First-principles data

At the r2SCAN+rVV10 level, the removal of one surface atom as SiH2(g) on initially bare Si(100), with buckled dimers (p(2×2)), after adsorbing 3.4 H per nm² (1.18 nm² cell) (remark: not checked against measurements; an upper bound) shows a ΔE_removal at the most favorable site found, with any ligands drawn from the surface of 6.58 eV.